LiAgZrSe3 (space group P21/m) by r2SCAN meta-GGA => mean Bader basin volume (Li) 4.4 Å³, mean Bader basin volume (Ag) 20.3 Å³, mean Bader basin volume (Zr) 13.5 Å³, mean Bader basin volume (Se) 33.3 Å³
K$_{4}$Np$_{3}$Se$_{8}$Y (space group R$\bar{3}$m, No. 166) by r2SCAN+rVV10 => mean Bader basin volume (K) 21.4 Å³, mean Bader basin volume (Y) 15.6 Å³, mean Bader basin volume (Np) 22.3 Å³, mean Bader basin volume (Se) 38.8 Å³
Co$_{5}$IrNi$_{6}$ (space group Immm, No. 71) by r2SCAN meta-GGA => mean Bader basin volume (Co) 10.4 Å³, mean Bader basin volume (Ni) 10.7 Å³, mean Bader basin volume (Ir) 16.1 Å³
C$_{3}$H$_{5}$NO$_{3}$ (space group P2$_{1}$/c, No. 14) by r2SCAN+rVV10 => mean Bader basin volume (C) 6.1 Å³, mean Bader basin volume (H) 4.1 Å³, mean Bader basin volume (O) 16.6 Å³, mean Bader basin volume (N) 13.0 Å³
Fe$_{3}$Zn$_{10}$ (space group Fmm2, No. 42) by r2SCAN meta-GGA => mean Bader basin volume (Fe) 12.3 Å³, mean Bader basin volume (Zn) 13.9 Å³
Ni8GeSi7 (space group P-1) by r2SCAN meta-GGA => mean Bader basin volume (Ni) 12.0 Å³, mean Bader basin volume (Ge) 13.7 Å³, mean Bader basin volume (Si) 11.9 Å³
InKO$_{8}$Se$_{2}$ (space group R$\bar{3}$, No. 148) by r2SCAN meta-GGA => mean Bader basin volume (K) 21.0 Å³, mean Bader basin volume (In) 11.4 Å³, mean Bader basin volume (Se) 8.4 Å³, mean Bader basin volume (O) 16.4 Å³
C15H13FN2S (space group P-1) by r2SCAN+rVV10 => mean Bader basin volume (C) 10.2 Å³, mean Bader basin volume (H) 6.5 Å³, mean Bader basin volume (N) 13.1 Å³, mean Bader basin volume (S) 25.3 Å³, mean Bader basin volume (F) 16.5 Å³